formula	space group	method	ab-plane ρ × λ [10⁻¹⁶ Ω m²]	product of resistivity and electron mean free path along the c direction [10⁻¹⁶ Ω m²]
V2GaN	R-3m, rhombohedral	GGA-PBEsol	7.484	6.768